Computed values

formula  case  method  d(P–Si) at the TS (bond formed) [Å]  d(Cl–Si) at the TS (bond formed) [Å]  TS bond length of the P–Cl bond that is cleaved [Å]  lower bound on the imaginary vibrational wavenumber of the transition state [cm⁻¹]
clean adatom-covered Si(111)-(2×2) surface  reaction PCl3(g) → PCl2* + Cl* (dissociative adsorption; PCl2 goes to the Si adatom and Cl to the Si rest atom) at an adatom and the nearest rest atom (bare Si and bare Si), surface cell area 1.54 nm²  r²SCAN+rVV10  2.37  2.89  2.11  119